r²SCAN+rVV10 predicts that Pb₇HgTe₈ (Pmmm, no. 47) (remark: doubtful: it includes the strain energy of another functional's geometry) has a formation energy per atom of -0.4 eV atom⁻¹.
GGA-PBEsol predicts that Sr₂AgO₂Cl (R3̄m, no. 166) has a softest optical mode frequency at q = 0 (negative if unstable) of 54.35 cm^-1, an average high-frequency dielectric constant of 3.800, a lattice thermal conductivity (κ_xx + κ_yy + κ_zz)/3 at 300 K of 3.912 W/(m·K), a κ_L (⊥ c, 300 K) of 4.238 W/(m·K), a κ_L,c(300 K) of 3.260 W/(m·K) and an orientation-averaged phonon thermal conductivity at 300 K for isotopically pure material of 3.953 W/(m·K).